Calculated properties

compound; space group; system; theory; density of states within about 0.4 eV of the Fermi level [states/eV per atom]
Sc4VRu5; P4/mmm; neutral Ru vacancy (site 1 of 3), 40-atom cell; HSE12; 0.360